Computed values

compound & symmetry & system & method & result \\
\hline
Mo$_3$WSe$_8$ & P$\bar{6}$m2 & Se 3d, reference: 2H-NbSe2, in space group 194 & DFT (r2SCAN) & binding energy from the valence band top 54.04 eV; binding energy shift 0.94 eV; initial state part of the shift 0.60 eV; screening part of the shift 0.34 eV \\
1T-SnSe$_2$ & P$\bar{3}$m1 & Se 3d, reference: 2H-NbSe2, in space group 194 & DFT (r2SCAN) & binding energy from the valence band top 52.85 eV; binding energy shift -0.25 eV; initial state part of the shift -0.50 eV; screening part of the shift 0.25 eV \\
orthorhombic LaFeO3 & Pnma & Fe 2p3/2 core level & r²SCAN+U & binding energy from the valence band top 711.55 eV \\
AsPO$_4$ & Pnma & P 2p, reference: CoP, in space group 62 & DFT (r2SCAN) & binding energy from the valence band top 131.15 eV; binding energy shift 1.65 eV; initial state part of the shift -0.93 eV; screening part of the shift 2.58 eV \\
monoclinic Ag$_2$CO$_3$ & - & Ag 3d, reference: silver, in space group 225 & DFT (r2SCAN) & binding energy from the valence band top 367.73 eV; binding energy shift -0.57 eV; initial state part of the shift -1.87 eV; screening part of the shift 1.30 eV \\
orthorhombic YF3 & Pnma & Y 3d5/2 core level & hybrid DFT (HSE06) & binding energy from the valence band top 152.72 eV \\
β-MoSi$_2$ & - & Mo 3d, reference: molybdenum, in space group 229 & DFT (r2SCAN) & binding energy from the valence band top 227.94 eV; binding energy shift 0.04 eV; initial state part of the shift -0.11 eV; screening part of the shift 0.14 eV \\
cubic BAs & F$\bar{4}$3m & B 1s & hybrid DFT (HSE06) & binding energy from the valence band top 188.08 eV \\
MgSr$_2$Ge$_2$O$_7$ & P$\bar{4}$2$_1$m & Mg 2p, reference: magnesium, in space group 194 & DFT (r2SCAN) & binding energy from the valence band top 46.95 eV; binding energy shift -2.55 eV; initial state part of the shift -5.02 eV; screening part of the shift 2.47 eV \\
AgBaAs & P6$_3$/mmc & Ba 3d, reference: barium, in space group 229 & DFT (r2SCAN) & binding energy from the valence band top 780.27 eV; binding energy shift -0.23 eV; initial state part of the shift -1.06 eV; screening part of the shift 0.83 eV \\
h-InYO$_3$ & - & In 3d, reference: indium, in space group 139 & DFT (r2SCAN) & binding energy from the valence band top 442.60 eV; binding energy shift -1.30 eV; initial state part of the shift -3.01 eV; screening part of the shift 1.71 eV \\
corundum-type Nb$_2$Mg$_4$O$_9$ & - & Nb 3d, reference: niobium, in space group 229 & DFT (r2SCAN) & binding energy from the valence band top 204.70 eV; binding energy shift 2.40 eV; initial state part of the shift 0.31 eV; screening part of the shift 2.09 eV \\
C$_4$H$_6$PtS$_6$ & P2$_1$/c & Pt 4f, reference: platinum, in space group 225 & DFT (r2SCAN) & binding energy from the valence band top 72.83 eV; binding energy shift 1.76 eV; initial state part of the shift 0.00 eV; screening part of the shift 1.76 eV \\
BiSb3Te6 & R-3m & Bi 4f7/2 core level & hybrid DFT (HSE06) & binding energy from the valence band top 156.48 eV \\
Bi$_2$O$_2$Se & I4/mmm & Se 3d5/2 & hybrid DFT (HSE06) & binding energy from the valence band top 51.43 eV \\
4H-SiC & - & Si 2p, reference: silicon, in space group 227 & DFT (r2SCAN) & binding energy from the valence band top 99.14 eV; binding energy shift 0.35 eV; initial state part of the shift -0.47 eV; screening part of the shift 0.82 eV \\
SrBi2Ta2O9 & I4/mmm & Sr 3d5/2 core level & hybrid DFT (HSE06) & binding energy from the valence band top 129.52 eV \\
ZnInGaO4 & Cmcm & Ga 2p3/2 core level & hybrid DFT (HSE06) & binding energy from the valence band top 1112.13 eV \\
AlGa$_3$Sb$_4$ & P$\bar{4}$3m & Sb 3d5/2 & hybrid DFT (HSE06) & binding energy from the valence band top 524.88 eV \\
ScCrO3 & Pnma & Sc 2p core level, reference: scandium, in space group 194 & DFT (r2SCAN) & binding energy from the valence band top 399.92 eV; binding energy shift 1.62 eV; initial state part of the shift -0.47 eV; screening part of the shift 2.09 eV \\
MgScGaS4 & Pnma & Sc 2p3/2 core level & hybrid DFT (HSE06) & binding energy from the valence band top 399.14 eV \\
chalcopyrite MgSiP2 & I-42d & P 2p3/2 core level & hybrid DFT (HSE06) & binding energy from the valence band top 127.49 eV \\
HgAg$_4$Ge$_2$S$_7$ & Cc & Hg 4f7/2 & hybrid DFT (HSE06) & binding energy from the valence band top 98.31 eV \\
Pb2O3 & P21/c & O 1s core level, reference: IrO2, in space group 136 & DFT (r2SCAN) & binding energy from the valence band top 528.02 eV; binding energy shift -1.98 eV; initial state part of the shift -2.47 eV; screening part of the shift 0.49 eV \\
RbSmMgS3 & P21/m & Mg 2p3/2 core level & hybrid DFT (HSE06) & binding energy from the valence band top 48.75 eV \\
ZrHf$_3$O$_8$ & P1 & O 1s & hybrid DFT (HSE06) & binding energy from the valence band top 526.57 eV \\
β-TaLi$_3$O$_4$ & - & O 1s & hybrid DFT (HSE06) & binding energy from the valence band top 526.40 eV \\
β-Zn2V2O7 & C2/m & O 1s core level & hybrid DFT (HSE06) & binding energy from the valence band top 526.78 eV \\
BeGeAs$_2$ & I$\bar{4}$2d & Ge 3d5/2 & hybrid DFT (HSE06) & binding energy from the valence band top 29.33 eV \\
MgTa2O6 & P42/mnm & Mg 2p core level, reference: magnesium, in space group 194 & DFT (r2SCAN) & binding energy from the valence band top 48.11 eV; binding energy shift -1.39 eV; initial state part of the shift -3.48 eV; screening part of the shift 2.08 eV \\
thortveitite-type Sc$_2$Ge$_2$O$_7$ & C2/m & O 1s, reference: IrO2, in space group 136 & DFT (r2SCAN) & binding energy from the valence band top 528.22 eV; binding energy shift -1.78 eV; initial state part of the shift -3.79 eV; screening part of the shift 2.01 eV \\
Na$_2$Si$_3$O$_7$·H$_2$O & P2$_1$/c & Na 1s & hybrid DFT (HSE06) & binding energy from the valence band top 1066.98 eV \\